Calculated properties

r2SCAN+rVV10 gives the reaction Ti-O + CH3OH → Ti-OCH3 + H-O of one molecule with one Ti-O bond in glassy TiO2 (one representative bond, d(Ti–O) = 1.95 Å, forming ∠Ti–O–Ti = 107° and 135°, attacked Ti bound to 6 O, leaving O to 3 Ti) (remark: this method missed its lab check on reaction energies; a learned potential made the glass; other bonds change too; the search is unsure in glasses with a metal; the attacked bond doesn't fully break) a free energy of reaction (each gas at 1 bar, 25 °C) of 3.19 eV, a free energy of reaction (each gas at 1 bar, 400 °C) of 3.99 eV and a free energy of reaction (each gas at 1 bar, 900 °C) of 5.01 eV.

DFT-HSE06 gives interstitial Ti in Zn4SeS3 (P-43m) (an ordered alloy) (remark: a lower state may be missing; less sure for a partly filled d or f shell; a charge may not be stable; the host's gap may be too narrow; this method missed its lab check) a transition level above valence band (+3/+2) of 0.29 eV and a transition level below conduction band (+3/+2) of 2.74 eV.

r2SCAN+rVV10//rev-vdW-DF2 gives the TiSi2(111) surface reaction Ti(CH3)Cl3* → Ti(CH2)Cl3* + H* (C54 structure, Si-terminated slab, 17.6 at./nm² of preadsorbed Ti) (slab cell with a surface area of 1.36 nm²) (remark: the same calculation in rev-vdW-DF2 missed its lab check on clean surfaces' barriers; the program warned about an electronic state; it may split as it lands) an activation barrier from the adsorbed reactant of 0.39 eV.

RPBE on rescaled r2SCAN geometries (VASP) predicts that Pb on Ag's site at the coherent twin boundary on (111) in Ag (Fm-3m) (relative to its site in the bulk) (remark: not checked against measurements) has a site energy (0.0 Å from the fault's middle, in hexagonal stacking) of -0.016 eV and a site energy (2.4 Å from the fault's middle, in cubic stacking) of -0.004 eV.